DFT results

[r2SCAN-D4//ωB97X-D3(BJ)] the gas-phase dissociative electron attachment e⁻ + SbOF2 → SbOF⁻ + F (remark: not checked against measurements): 0 K thermochemical limit for the reaction = 1.42 eV
[r2SCAN-D4//ωB97X-D3(BJ)] the gas-phase dissociative electron attachment e⁻ + Mo(EtCp)(CO)(NO) → Mo(CO)(NO) + EtCp⁻ (remark: not checked against measurements; the double hybrid and the other functionals disagree; a ground state's spin is unsure): 0 K thermochemical limit for the reaction = 2.74 eV
[PBE0-D3(BJ)//ωB97X-D3(BJ)] loss of O⁻ from COCl2 on gas-phase electron attachment to leave neutral CCl2 (remark: not checked against measurements): 0 K thermochemical limit for the reaction = 5.88 eV
[r2SCAN-D4//ωB97X-D3(BJ)] the gas-phase dissociative ionization e⁻ + SiF3(O2CH) → SiF3⁺ + O2CH + 2 e⁻ (remark: not checked against measurements): 0 K thermochemical limit for the reaction = 14.23 eV
[r2SCAN-D4//ωB97X-D3(BJ)] the gas-phase dissociative electron attachment e⁻ + GeBr3 → GeBr2 + Br⁻ (remark: not checked against measurements): 0 K thermochemical limit for the reaction = -1.62 eV
[ωB97M-V//ωB97X-D3(BJ)] the gas-phase ion-pair formation e⁻ + Ti(NH2)3(NMe2) → Ti(NH2)2(NMe2)⁺ + NH2⁻ + e⁻ (remark: not checked against measurements): 0 K thermochemical limit for the reaction = 9.07 eV
[B2GP-PLYP-D3(BJ)//ωB97X-D3(BJ)] gas-phase dissociative ionization e⁻ + RhCp(C2Me2) → Rh(C2Me2)⁺ + Cp + 2 e⁻, C2Me2: 2-butyne (remark: not checked against measurements; a ground state's spin is unsure): 0 K thermochemical limit for the reaction = 11.29 eV
[CCSD(T)//ωB97X-D3(BJ)] polar dissociation of an isolated AlCl(OH)2 molecule to Al(OH)2⁺ and Cl⁻ by electron impact (remark: not checked against measurements; a structure keeps a stray imaginary mode): 0 K thermochemical limit for the reaction = 8.83 eV